Computed values

## bismuth orthoborate (BiBO3) (No. 14)
the Bethe-Salpeter equation for an X-ray absorption spectrum (on r²SCAN's bands) results
remark: at one of O's 3 sites
σ_abs at the first O K-edge XAS peak (BSE): 1.94 Mb

## P2Te3 (No. 166)
r²SCAN+D4 results
atomic volume: 26.1 Å3/atom

## Sr5Mn5O13 (P4/m)
r²SCAN+U, with PBEsol+U's ε∞ results
maximum zone-center phonon frequency with LO-TO splitting: 718 1/cm
static birefringence: 0.15

## LaCr3(BO3)4 (R32)
Boltzmann equation in r²SCAN+U results
relative contribution of phonon coherences to the lattice thermal conductivity at 300 K (BTE, r2SCAN+U): 5.31 %
r2SCAN+U BTE mode-averaged phonon linewidth normalized by frequency at 300 K: 0.99 %

## ordered MgSnAs1.5P0.5 (No. 5)
Boltzmann equation in r²SCAN results
wave-like tunneling fraction of the lattice thermal conductivity at 300 K from the Boltzmann transport equation with r2SCAN: 0.48 %
κL anisotropy (max/min) at 300 K from the r²SCAN phonon BTE: 1.19
300 K lattice thermal conductivity (LTC) in the lowest-κ direction from r2SCAN Boltzmann transport calculations: 11.93 W/m·K
r2SCAN Boltzmann-equation mean phonon linewidth relative to frequency at 300 K: 0.82 %
average lattice thermal conductivity at 300 K (r2SCAN): 12.8 W/m·K

## Zn2SiTe4 (I-4)
HSEsol results
theoretical Eg: 1.57 eV

## CrAl7 (Fm-3m)
r2SCAN results
atomic volume: 15.6 Å3/atom

## YAuPb (F-43m)
r2SCAN results
bulk modulus B: 80 GPa

## AgAl3As2Te2 (No. 115), temperature: 300
PBEsol results
largest eigenvalue of the κl tensor at 300 K (Peierls–Boltzmann equation, DFT-PBEsol): 3.95 W/m·K
average κL at 300 K without isotope scattering (PBEsol, phonon BTE): 3.13 W/m·K
four-phonon scattering fraction for heat-carrying phonons at 300 K (BTE, PBEsol): 23.1 %
phonon mean free path at 50% cumulative lattice thermal conductivity at 300 K (BTE, PBEsol): 16.6 nm
phonon thermal conductivity in the a direction at 300 K from the BTE with PBEsol force constants: 3.95 W/m·K
b-axis lattice thermal conductivity κ_lat at 300 K (PBEsol, phonon BTE): 3.95 W/m·K

## Y4Ni2GaGe4 (No. 12)
r2SCAN results
plasma frequency anisotropy ωp,mid/ωp,max along the principal axes: 0.91
integrated solar absorptance A_sol of an optically flat surface: 47 %
T_vis (daylight, 10 nm thick film): 24 %
−Re(ε)/Im(ε) at a wavelength of 633 nm: 0.00
reflectance R at λ = 633 nm: 51 %
reflectance difference between polarizations at 633 nm: 11 points

## CuV2O6 (P-1)
harmonic phonons in HSE06 (with PBEsol+U's Born charges) results
mean phonon wavenumber at the HSE06 level: 417 1/cm
zero-point vibrational energy calculated with HSE06: 77.5 meV atom⁻¹
minimum phonon frequency over cell-doubling q-points from HSE06 (negative values denote imaginary frequencies): 43 1/cm
highest phonon wavenumber from the HSE06 hybrid functional: 1073 1/cm
HSE06 mean force constant of O: 277 N/m
average vibrational frequency of oxygen atoms with the HSE06 hybrid functional: 457 1/cm

## Ba2Rh2Sn (No. 15), (110) surface plane
r²SCAN+rVV10 results
surface energy: 0.82 J/m^2

## K2NiF4-type Ba2ZrS4
an optimally tuned hybrid with spin-orbit coupling results
theoretical Eg: 1.75 eV

## ordered In0.75Al0.25Sb (No. 215)
Meep, on r²SCAN+rVV10 with the gap of HSE06 results
wire-grid polarizer extinction ratio at 365 nm: 34.7 dB
365 nm transmittance as a wire-grid polarizer: 60 %

## Cu3TeS2 (No. 12)
HSE06 results
atomic volume: 19.5 Å3/atom

## V2Al3 (No. 12)
r2SCAN results
highest magnetic moment on any atom: 1.21 μB
spontaneous magnetization: 0.00 T
magnitude of the spin polarisation of the Fermi-level density of states: 0.00 %
energy by which FM order is favored over the best competing order: -32 meV per magnetic atom